Computed values

Task: estimate the rev-vdW-DF2 result for an ordered monolayer of the carboxylic acid C7H5F9O2 (R-COOH → RCOO* + ½ H2, R = 1H,1H,2H,2H-perfluorohexyl) on clean Co(0001) single-crystal surface (3.17 molecules per square nanometre, with 1 in the computational cell) (remark: this kind of calculation missed its lab check; such tilts were far too large).
Answer: tilt angle of the tails relative to the surface normal 50 degrees

Task: estimate the rev-vdW-DF2 result for an ordered monolayer of the sulfonic acid C12H26O3S (R-SO3H → RSO3* + ½ H2, R = dodecyl) on clean Pt(111) single-crystal surface (5 molecules per square nanometre, with 1 in the computational cell) (remark: this kind of calculation missed its lab check; such tilts were far too large; includes a rearrangement of the surface).
Answer: tilt angle of the tails relative to the surface normal 33 degrees

Task: estimate the rev-vdW-DF2 result for an ordered monolayer of the alcohol C10H5F17O (R-OH → RO* + H*, R = 1H,1H,2H,2H-perfluorodecyl, H* on a surface anion) on clean rutile TiO2 (110) surface (2.61 molecules per square nanometre, with 1 in the computational cell) (remark: this kind of calculation missed its lab check; sensitive to the slab's thickness; such tilts were far too large).
Answer: tilt angle of the tails relative to the surface normal 50 degrees

Task: estimate the rev-vdW-DF2 result for an ordered monolayer of the phosphonic acid C12H27O3P (R-PO(OH)2 → RPO3H* + H*, R = dodecyl, H* on a surface anion) on bare RuO2(110) (2.55 molecules per nm², 1 per cell) (remark: this kind of calculation missed its lab check; r2SCAN+rVV10's magnetism here may be an artefact; such tilts were far too large; without spin, though the layer may be magnetic).
Answer: tilt angle of the tails relative to the surface normal 63 degrees

Task: estimate the rev-vdW-DF2 result for an ordered monolayer of the phosphonic acid C11H26NO3P (R-PO(OH)2 → RPO3H* + ½ H2, R = 11-aminoundecyl) on bare Mo(110) (4.77 molecules per nm², 1 per cell) (remark: this kind of calculation missed its lab check; such tilts were far too large).
Answer: tilt angle of the tails relative to the surface normal 33 degrees

Q: What does rev-vdW-DF2 give for an ordered monolayer of the silanetriol C6H7F9O3Si (O-H* + R-Si(OH)3 → O-Si(OH)2R* + H2O, R = 1H,1H,2H,2H-perfluorohexyl) on hydroxylated α-Al2O3(0001), with 15.3 bridging OH per nm² (2.56 molecules per nm², 1 per cell) (remark: this kind of calculation missed its lab check; such tilts were far too large; the silanes aren't cross-linked)?
A: The tilt angle of the tails relative to the surface normal is 41 degrees.